Within DD-r2SCAN, La-site Sb in A-lanthana (total magnetic moment 0 μB for q = +2 and 1 μB for q = +1, metastable configuration at q = +2) (remark: one charge is never the lowest (negative U); the host also self-traps holes; such values missed their lab check) is found to have a luminescence band width at 0 K for capture of a hole by the defect with charge +1 of 0.45 eV.

The band of the rock of CH3 bonded to C (mixed with the twist of CH2 bonded to C and Zn; wag of CH2 bonded to C and Zn; the 4th highest in wavenumber of 4 such; 2 modes per cell) at the reacting site after the step ZnEt2 → ZnEt* + Et* on clean Ru(0001) (in-plane cell area of 1.0 nm²) was studied in GGA-PBEsol (remark: such values missed their lab check in r2SCAN+rVV10; the product may have lower forms), where its intensity-weighted band center in the harmonic approximation equals 900 cm⁻¹.